manganese on Al sites in the NiAl(110) / Ta-terminated WC-type TaN(0001) coincidence interface, most stable site, one solute atom per 1.51 nm², matched at 13:20 surface cells, rotated by 16.1°, TaN strained by 1.5% and -0.6% / DFT (r2SCAN) (remark: an idealized interface, with no sites tried inside the TaN) / shortest Mn-Ni distance from the solute 2.47 Å / shortest Mn-Al distance from the solute 2.51 Å / shortest Mn-Ta distance from the solute 2.58 Å / Bader charge of the Mn solute 0.22 e / Hirshfeld magnetic moment of the Mn solute 3.35 μB / Voronoi volume of the Mn solute 13.3 Å³